Computed values

Within r2SCAN+rVV10, a slab model of the monoclinic ZrO2 (-111) surface (P21/c, free-standing, 6 cation layers) (with 2 H2O taken up on each face, doped with 2 N for O and 1 O vacancy per 44 Å² cell, dopants in the outermost cation layer) (remark: not checked against measurements) is found to have a mean number of cations bound to NH2 of 2, a mean bond length of NH2 of 2.33 Å, a mean Bader charge of NH2 of -0.64 e, a smallest nitrogen–nitrogen spacing of 3.66 Å, a minimum N–oxygen vacancy separation of 3.37 Å and an average change in the vectors between bonded atoms far from any dopant of 0.00 Å.